Q: What does r2SCAN give for KLaO6Sn2 in P4/mmm (at 10 GPa)?
A: The relative volume change is -5.121 %.

Task: estimate the PET-OMat-S (machine-learned potential) result for Co3Fe2Ni2 in I4mm.
Answer: bulk modulus B_0 170 GPa

Task: estimate the CHGNet 0.3.0 (machine-learned potential) result for CrMoSi2 in P2_1 (-1.6% biaxial strain in the (100) plane).
Answer: volume 13.3 A^3/atom

Task: estimate the HSE03 result for an ultrathin sheet of Bi2Te3 (-1% biaxial strain in its plane) (remark: doubtful: the k-points may have missed a band edge, or a crossing of bands).
Answer: calculated E_gap 1.49 eV

Q: What does PBEsol give for ordered CuGa0.5Al0.5O2 in P2/m (remark: without LO-TO splitting)?
A: The highest-frequency Γ mode without LO–TO splitting is 729 1/cm.

Q: What does LDA give for CdO2Sn in P4/nmm (on the lattice of SnZnO2)?
A: The calculated minimum direct band gap is 0.607 eV.

Q: What does PBEsol give for C4Si3Ta in P3m1?
A: The density ρ is 5.770 g/cm³, the average nearest-neighbor distance is 1.928 Å, the cell parameter a is 3.138 Å, the c-axis length is 21.14 Å and the average distance from the Ta site to its 4 nearest neighbors is 2.057 Å.

Q: What does SevenNet-l3i5 (machine-learned potential) give for PdNiSi in P3m1 (+0.5% uniaxial strain along [1-100])?
A: The volume is 13.2 A^3/atom.

Q: What does MACE-MPA-0 (machine-learned potential) give for CoNiP2 in P4/mmm (remark: without LO-TO splitting)?
A: The highest-frequency Γ mode without LO–TO splitting is 283 1/cm.

Task: estimate the PBEsol result for N2TaV in P-6m2 (P-6m2 order with 33% unlike pairs).
Answer: calculated E_gap 0.00 eV

Q: What does SevenNet-0 (machine-learned potential) give for Te2SO9 in Cmmm (at 16 GPa)?
A: The volume is 12.1 A^3/atom.

Task: estimate the PBEsol result for O2Ti in P4_2/nmc (remark: doubtful: the cell is unstable against strain in DFT).
Answer: elastic stiffness constant C11 299.2 GPa, elastic stiffness constant C12 330.9 GPa, elastic stiffness constant C13 67.40 GPa, elastic stiffness constant C33 193.6 GPa and elastic stiffness constant C44 -151.9 GPa

Task: estimate the LDA result for α-GaO4P in P3_121 (remark: without LO-TO splitting).
Answer: highest-frequency Γ mode without LO–TO splitting 1166 1/cm

Q: What does LDA give for Pb2SnTiO6 in R3m?
A: The effective mass of electrons is 0.86 m₀.

Task: estimate the LDA result for Hg2SeTe in R-3m.
Answer: volume 24.5 A^3/atom

Q: What does GFN1-xTB (tight binding) give for AgBr4Cu3 in P-43m?
A: The volume is 26.1 A^3/atom.